Calculations on amorphous In74Mg26 oxide with r2SCAN+rVV10 (remark: a learned potential made the glass) yield a density of 6.153 g/cm³, a Young's modulus of 110.708 GPa, a mean coordination of the cations of 5.413, a mean bond length of 2.132 Å and a formation energy of -2.011 eV/atom.